DFT results

formula; space group; system; functional; remark; result
Ba2CaSbBr2Cl; P4/mmm; -; PET-OMAD-S (machine-learned potential); -; "shear modulus (Hill average) 14.85 GPa; Young's modulus (Hill average) 37.69 GPa; elastic constant C11 59.64 GPa; elastic constant C12 7.02 GPa; elastic constant C13 8.20 GPa; elastic constant C33 81.24 GPa"
BaFe2O6; P-31m, #162; -; DFT (PBEsol); not the ground state; energy of formation -1.63 eV/atom
Mg2GaPN4; Pmn2_1, #31; +1.6% (001) biaxial strain, out-of-plane dimension fixed; AK13; -; "mean electronic relative permittivity 4.140; long-wavelength refractive index (mean over directions) 2.035"
SrCa2NAs; P4/mmm, #123; -; DFT (LDA); -; volume 21.8 Å³/atom
CdHg2Zn2S5; R3m, #160; -; DFT (r2SCAN); doubtful: two programs disagree under PBEsol; "mean lattice thermal conductivity at 300 K 1.474 W/(m K); lattice thermal conductivity along the c axis at 300 K 0.631 W/(m K); mean lattice thermal conductivity at 300 K with a single isotope of each element 1.496 W/(m K)"
Hf2GaN; P6_3/mmc, #194; uniaxial strain ε = +1.5% along [1-100]; HISS; -; calculated band gap 0.00 eV
ordered W0.8Mo0.2; C2/m, #12; -; DFT (PBEsol); -; "electron-phonon coupling constant λ 0.299; electrons' mean free path at 300 K 15.99 nm"
Zr3Ga5; Pmmm, #47; in the unit cell of Ti3Ga5; HSE12; -; density of states within about 0.2 eV of the Fermi level 0.288 states/eV per atom
Sr2Mg2PdPtSi4; C222, #21; +0.75% (100) biaxial strain; rVV10; -; "density of states within about 0.2 eV of the Fermi level 0.334 states/eV per atom; energy relative to the unstrained cell 0.987 meV/atom; mean in-plane stress, positive in tension 1.124 GPa"
Lu3Ag2Al; P-3m1, #164; -; DFT (PBEsol); -; "density of states within about 0.2 eV of the Fermi level 0.642 states/eV per atom; shear modulus (Hill average) 30.58 GPa; Young's modulus (Hill average) 81.52 GPa; elastic constant C11 128.4 GPa; elastic constant C12 66.38 GPa; elastic constant C13 48.96 GPa"
Ga3AlAsSb3; Cm, #8; -; hybrid DFT (HSE06); -; calculated band gap 0.78 eV
SrPtP; P6_3/mmc, #194; -; vdW-DF3-opt2; -; volume 21.8 Å³/atom
CaSF6; C2, #5; -; PET-MAD-S 1.6+D3(BJ) (machine-learned potential); doubtful: it relaxed to a cell whose proportions differ from the given one's by over 8%; energy of formation -2.61 eV/atom
α-RbN3; -; -; DD-RSH-CAM; -; calculated smallest direct gap 7.913 eV
B1 ZnO; -; [110]–[001] shear strain: +3.6%; rigid-ion Morse (force field); -; "energy relative to the unstrained cell 4.526 meV/atom; shear stress 4.451 GPa"
ScRhNi2; P4/mmm, #123; -; DFT (PBEsol); -; calculated band gap 0.00 eV